DFT results

r2SCAN meta-GGA predicts that CALGO (CaGdAlO4) [I4mm, #107] has an atomic volume of 11.4 Å³/atom.
r2SCAN+rVV10 predicts that rubidium silver vanadium selenide (Rb2AgVSe4) [Fddd, #70] has an incompressibility of 20 GPa.